DFT results

| compound | symmetry | case | theory | remark | result |
|---|---|---|---|---|---|
| 2H-MoS2 | P63/mmc | N on S's site next to W on Mo's site, 2H polytype, at the measured lattice, charge 0, Cs symmetry, local vibrational mode: the 3rd highest of 3 | DFT (r2SCAN) | - | share of the mode's kinetic energy (on the defect's N) 0.93; share of the mode's kinetic energy (on a Mo 2.02 Å from the defect's N, the higher in share of 2 such) 0.03; share of the mode's kinetic energy (on a Mo 2.02 Å from the defect's N, the lower in share of 2 such) 0.02; angle of the motion from the c axis (for the defect's N) 87 degrees |
| TaF$_4$–F bond-breaking step TaF$_5$* → TaF$_4$* + F* on Al-terminated Al$_3$Ta(110) with 3.6 CH$_3$CH(CH$_2$)CH$_3$ nm⁻² preadsorbed | - | A = 1.4 nm² | harmonic transition-state theory on optB88-vdW//rev-vdW-DF2 | the same calculation in rev-vdW-DF2 missed its lab check on clean surfaces' barriers; the layer rearranges into a higher form than its reference, and a lower one may exist; any barrier to entering the layer is left out; may be too fast, as any rise to the separated fragments isn't counted | log10 of the reaction probability per collision from the gas (300 °C, if the layer doesn't block it) 0.0 |
| indium gallium oxide (amorphous, 1 In per 5 Ga) | - | O atom (bonded to 2 In and 1 Ga; 3.66 Å from the defect) at interstitial H (charge -1; as a hydroxyl; nearest metals Ga at 2.3 Å, Ga at 2.6 Å, In at 2.7 Å, Ga at 2.8 Å and Ga at 3.1 Å) | HSE06 on r2SCAN geometries | such values missed their lab check; a learned potential made the glass; metals trap two of the electrons, and in HSE06 such forms are almost never as stable as charge +1 | quadrupole coupling C_Q of ¹⁷O 4.46 MHz |
| ZrSi$_2$ (zirconium disilicide) | No. 63 | self-supporting film (orientation (001), thickness 0.55 nm), at 300 K, for charge transport in the [1$\bar{1}$0] direction in a slab of 3 atomic planes | RPBE on rescaled r2SCAN geometries | not checked against measurements | ballistic conductance per width (Fermi level shifted by -0.2 eV) 3.60 G₀/nm; ballistic conductance per width (Fermi level shifted by -0.1 eV) 3.63 G₀/nm; ballistic conductance per width (Fermi level shifted by +0.1 eV) 3.46 G₀/nm; ballistic conductance per width (Fermi level shifted by +0.2 eV) 2.86 G₀/nm |
| clean (001)-oriented monoclinic HfO$_2$ surface | - | C atom (bonded to H, 2 C and Hf; one of 5 alike) of intact adsorbed HfCp(NMe2)3, areal coverage of 0.95 per square nanometer | HSE06 ΔSCF on r2SCAN+rVV10 geometries | its lab check passed, but had no case like this; the surface is metastable, as it has a lower form; partly dissociated, with a bond stretched by over 18%; a bond of the surface opens | core-level C 1s binding energy (from the vacuum level of the adsorbate-free surface, calibrated to one measured line) 289.68 eV |
| fcc Au symmetric tilt Σ5 (310)/[001] GB with S solute | - | solute coverage of one atom per 0.54 nm² | DFT (r2SCAN) | only its sign was checked against measurements | Rice-Wang change in the work of separation per solute atom (negative if embrittling) (solute at its most stable site on either fracture surface) -1.31 eV; change in the work of separation per area (solute at its most stable site on either fracture surface) -0.39 J/m² |
| acetylacetone (enol) adsorbed on Ge(111), with one Cl on each top Ge atom | - | associative (non-dissociative) adsorption at 0.80 nm⁻² | rev-vdW-DF2//r2SCAN+rVV10 | not checked against measurements | adsorption energy (negative if bound) -0.37 eV |
| N$_2$O* → N$_2$* + O* on Ru(0001) already carrying 9.8 × 10¹⁴ CO/cm² | - | A = 1.02 nm² | rev-vdW-DF2 | - | N-O distance in the transition state (breaking bond) 1.59 Å; magnitude of the transition state's imaginary frequency (rigid slab) 581 cm-1; net Bader charge on the adsorbate in the transition state -0.83 e; zero-point correction to the forward barrier -0.11 eV |